First-principles data

r2SCAN meta-GGA gives the bound C–vacancy pair, with the vacancy on the O site, in tetragonal ruthenium(IV) oxide [P4$_{2}$/mnm] (nearest neighbors of C: 3 Ru) (remark: run without spin, though r2SCAN would give the crystal moments) a C vibrational energy ħω (lowest of three modes, frozen host lattice) of 43 meV, a C LVM energy (middle of 3 modes, fixed host) of 52 meV and an energy of the highest of the three local vibrational modes of C in a frozen host lattice of 108 meV.